* tetragonal perovskite BaTiO3, substitutional C impurity at the O site (C_O), 2c site, 2 Ti neighbors, mean distance 1.99 Å, chemical potentials giving the lowest formation energy: Δμ(C) = 0 eV, Δμ(O) = -4.55 eV (elemental references): r²SCAN with HSE06 band edges (remark: the perfect host is probably unstable at 0 K; not checked against measurements) defect formation energy of the +4 charge state for EF at the valence band edge -6.15 eV, defect formation energy of the +3 charge state for EF at the valence band edge -3.25 eV, defect formation energy of the +2 charge state for EF at the valence band edge -1.27 eV, defect formation energy of the +1 charge state for EF at the valence band edge 1.08 eV, defect formation energy of the 0 charge state for EF at the valence band edge 3.33 eV, defect formation energy of the -1 charge state for EF at the valence band edge 5.78 eV
* quartz (SiO2) (P3_221), B in an interstitial position (B_i), under the most favourable growth conditions for the dopant, Δμ_B = -0.12 eV relative to the elemental phase: r²SCAN with HSE06 band edges (remark: a lower state may be missing; an unsure finite-size correction; not checked against measurements) defect formation energy of the +3 charge state for EF at the valence band edge -5.37 eV, defect formation energy of the +2 charge state for EF at the valence band edge -1.98 eV, defect formation energy of the -3 charge state for EF at the valence band edge 25.32 eV